DFT results

| formula | case | functional | distance between the central Ge and the leaving H [Å] | imaginary-mode frequency νi (magnitude) [1/cm] | incipient Ge–O bond length [Å] | angle between the incoming and leaving groups at the reaction center [degrees] |
|---|---|---|---|---|---|---|
| the transition state in the aqueous oxidation of the Ge-H bond of GeH2(SiH3)-H (a cluster model of SiGe) by H2O2 with HF | 3 further explicit waters, etchant at 1 mol/L, its parts already together, one-step oxidation; at this point: Ge-O forms, H-O forms, Ge-H breaks, O-O breaks and H transfer | B3LYP-D4/C-PCM | 1.647 | 980 | 2.974 | 9 |
| transition state in the aqueous oxidation of the Ge-H bond of GeH2(GeH3)-H (a cluster model of germanium) by H2O2 with F⁻ | 3 further explicit waters, etchant at 1 mol/L, its parts already together, one-step oxidation; at this point: Ge-O forms, H-O forms, Ge-H breaks, O-O breaks and H transfer | B3LYP-D4/C-PCM | 1.670 | 850 | 2.935 | 8 |